Calculated properties

Crystal	Symmetry	Functional	E_f [eV per atom]
Na3CoFeO5	C2	DFT-r2SCAN	-1.48
ScPd2Au	Pmmn	DFT-r2SCAN	-0.81